YVS₄ in I4₁/amd, No. 141
functional: MS2
remark: doubtful: it includes the strain energy of another functional's geometry
formation energy from the elements: -1.28 eV atom⁻¹

Nb₃WS₈ in R-3m, No. 166
functional: SevenNet-0 (machine-learned potential)
remark: doubtful: it includes the strain energy of another functional's geometry
formation energy from the elements: -0.93 eV atom⁻¹

YSc₄InN₆ in P-3m1, No. 164
functional: SCAN
remark: doubtful: it includes the strain energy of another functional's geometry
formation energy from the elements: -1.75 eV atom⁻¹

GaB₃N₂Sb₂ in Imm2, No. 44
functional: PBEsol+D3(BJ)
remark: doubtful: it includes the strain energy of another functional's geometry
formation energy from the elements: 0.43 eV atom⁻¹

Sc₃Te₂S₂ in C2/m, No. 12
functional: PET-OMat-S (machine-learned potential)
formation energy from the elements: -1.57 eV atom⁻¹

Ge₂SSeTe₂ in P3m1, No. 156
functional: rVV10
formation energy from the elements: -0.03 eV atom⁻¹

CoCrN2 in P63mc
functional: DFT (LDA)
remark: doubtful: it includes the strain energy of another functional's geometry
formation energy from the elements: -0.73 eV atom⁻¹

CaMgBiI in R-3m
functional: PET-MAD-S 1.6+D3(BJ) (machine-learned potential)
formation energy from the elements: -1.22 eV atom⁻¹

Ti2CoPtNi2Zn2 in C222
functional: PET-OMat-S (machine-learned potential)
formation energy from the elements: -0.49 eV atom⁻¹

Al4N3As in Pmm2
functional: DFT-HSE06
formation energy from the elements: -0.99 eV atom⁻¹

InB₃N₄ in Cm, No. 8
functional: DFT-HSE06
formation energy from the elements: -0.55 eV atom⁻¹

Al₅As₃Sb₂ in Imm2, No. 44
functional: DFT-r2SCAN
formation energy from the elements: -0.46 eV atom⁻¹

BaSnSSe in Pmm2, No. 25
functional: PET-MAD-S 1.6 (machine-learned potential)
formation energy from the elements: -1.42 eV atom⁻¹

BaCaSnBi in Pmmm, No. 47
functional: DFT-HSE06
formation energy from the elements: -0.67 eV atom⁻¹

In₃Al₂As₃Sb₂ in R3m, No. 160
functional: DFT-PBEsol
formation energy from the elements: -0.16 eV atom⁻¹

GaAl3As4 in P-3m1
functional: optB88-vdW
remark: doubtful: it includes the strain energy of another functional's geometry
formation energy from the elements: -0.19 eV atom⁻¹